Calculated properties

crystal & symmetry & case & observed & method & remark & result \\
\hline
LaPt4CuGa2(11-20) surface & R-3m & 8.5 Å film & - & BEEF-vdW & - & work function 4.60 eV \\
YHf2N3 & C2/m & C_N center (site 1 of 2), 1 in 15 & - & DFT (r2SCAN) & - & density of states within about 0.4 eV of the Fermi level 0.220 states/eV per atom \\
YNi2In & P63/mmc & Ni_In^× center, 32-atom cell, from the pure elements & - & hybrid DFT (HSE06) & doubtful: it includes the strain energy of another functional's geometry & formation energy 1.30 eV \\
HgO & P3221 & Be substituting for Hg, 16.7% Be & undoped HgO (Pnma): band gap 2.15 eV (300 K) & DFT (LDA) & - & calculated widest gap near the Fermi level 1.393 eV; calculated gap between filled and empty levels 1.393 eV \\
SrHf3As4 & P63/mmc & Ti substituting for Hf (site 2 of 2), 1 in 18 & - & MACE-MPA-0 (machine-learned potential) & - & substitution energy 0.42 eV \\
In4TeS3 & Fmm2 & - & - & PET-MAD-S 1.6 (machine-learned potential) & - & formation energy -0.52 eV per atom \\
Zr3Ta2C5(100) surface & C2/m & 18.7 Å film & - & TM & - & work function 4.60 eV \\
Li2CaGe & Fm-3m & - & - & hybrid DFT (HSE06) & - & calculated band gap 0.35 eV \\
BiInSe3 & Pnma & (010) surface, 6.1 Å film & - & hybrid DFT (HSE06) & - & ionization energy 5.96 eV \\
Co2GaAl & - & (110)-oriented slab, about 8 Å thick, with Mn for the outermost Al & - & DFT (r2SCAN) & - & density of states within about 0.2 eV of the Fermi level 0.528 states/eV per atom; spin polarisation near the Fermi level -5.12 %; largest spin moment on one atom 3.727 μB \\
Ni2AuSn4 & R-3m & Ag_Ni center, 1 in 8 & - & WC & doubtful: it includes the strain energy of another functional's geometry & substitution energy 0.89 eV \\
Si7C2Ge5 & C2 & Ga_Si center (site 4 of 4), 1 in 21 & - & DFT (LDA) & doubtful: it includes the strain energy of another functional's geometry & substitution energy 0.51 eV \\
Sc3Te2Se2(110) surface & C2/m & 11.1 Å film & - & r2SCAN+rVV10 & - & work function 4.19 eV \\
Hf3FeRh2(110) surface & P4/mmm & 8.8 Å film & - & hybrid DFT (HSE06) & doubtful & density of states within about 0.2 eV of the Fermi level 0.293 states/eV per atom; largest spin moment on one atom 2.351 μB \\
SrLaTeSe & R3m & (11-20) surface, 11.0 Å film & - & DFT (r2SCAN) & - & mean distance to the nearest neighbour 3.055 Å; distance between the film's outermost nuclei 9.257 Å; shortest distance between two atoms 2.924 Å \\
Ti2Ge & - & (10-10) film, about 12 Å thick, with W for the outermost Ti & - & DFT (PBEsol) & - & density of states within about 0.2 eV of the Fermi level 0.767 states/eV per atom \\
Ni2AgCuIn8 & P422 & - & - & DFT (r2SCAN) & - & lattice constant a 6.644 Å; lattice constant c 5.334 Å; density 8.513 g/cm³; mean distance to the nearest neighbour 2.697 Å; shortest distance between two atoms 2.667 Å \\
Co2Ge & P4/nmm & (001) surface, 11.7 Å film & - & rev-vdW-DF2 & - & density of states within about 0.2 eV of the Fermi level 1.136 states/eV per atom; spin polarisation near the Fermi level -63.52 %; largest spin moment on one atom 1.230 μB \\
CsFe2Se3(110) surface & Cmcm & 14.8 Å film & - & HISS & - & magnetic moment 0.83 μB per atom \\
RuSeTe & P213 & V_Te^× center, 24-atom cell & - & DFT (r2SCAN) & - & mean outward shift of the defect site's first shell of neighbours 0.035 Å; largest shift of a host atom 0.289 Å \\
Ba8GaFe3Se4 & Cm & - & - & hybrid DFT (HSE06) & - & magnetic moment 0.42 μB per atom \\
Ta2WMo2Si3 & C2/c & - & - & DFT (PBEsol) & - & density of states within about 0.4 eV of the Fermi level 0.496 states/eV per atom \\
2H-WSe2 & - & Ge_W center, 1 in 18 & undoped WSe2 (2H, P63/mmc): band gap 1.2 eV (bulk, indirect) & DSH & doubtful & calculated widest gap near the Fermi level 0.642 eV; calculated gap between filled and empty levels 0.642 eV \\
Ni2In3(11-20) surface & P-3m1 & 6.5 Å film & - & DFT (PBEsol) & - & density of states within about 0.2 eV of the Fermi level 0.537 states/eV per atom \\